Calculated properties

Crystal & Case & Functional & Remark & Result \\
\hline
Al_N in an amorphous-HfO$_2$ stack between TiN(111) electrodes carrying 5.2×10¹⁴ additional O per cm² & in the interfacial atomic layer of the electrode at interface 1, 6 Ti nearest neighbours, areal density 8.6×10¹³ cm⁻² & PBEsol & one site in one model; the defect moves or rebonds away from this site & Q$_{Bader}$(Al) 0.91 e \\
fluorinated α-Al$_2$O$_3$(0001), θ(F) = 10.2 nm⁻² & top Al atom (originally bonded to 3 F and 3 O) carrying 2 acac (the surface has 2 F fewer), rebuilt surface structure, A$_{cell}$ = 1.37 nm² & r2SCAN+rVV10 & crowded by its periodic images; the starting site has a lower form; the surface has many rebuilt forms, and lower ones may exist & net Bader charge on the Al atom 2.61 e; total net charge on the ligands (Bader) -1.71 e; Δz(Al), outward positive -0.12 Å; smallest bond length linking the aluminum atom to the surface 1.76 Å; number of surface bonds retained by the Al atom 4 \\
clean GaN(10-10), strained by −3.0% in its plane & neutral Al atom on Ga's site, 1.24 nm² cell & r2SCAN+rVV10 & - & Bader charge of the Al atom (in the top atomic layer) 2.43 e; Bader charge of the Al atom (in the second atomic layer) 2.50 e; Bader charge of the Al atom (in the third atomic layer) 2.50 e; Bader charge of the Al atom (in the fourth atomic layer) 2.50 e; Bader charge of the Al atom (in the sixth atomic layer) 2.50 e \\
α-AlF$_3$(11$\bar{2}$0) surface & top Al atom (originally bonded to 5 F) carrying 3 H (the surface has 3 F fewer), A = 1.39 nm² per surface cell & r2SCAN+rVV10 & a state may be metastable & net Bader charge on the Al atom 2.45 e; total net charge on the ligands (Bader) -2.28 e; Δz(Al), outward positive -0.05 Å; smallest bond length linking the aluminum atom to the surface 1.81 Å; number of surface bonds retained by the Al atom 2 \\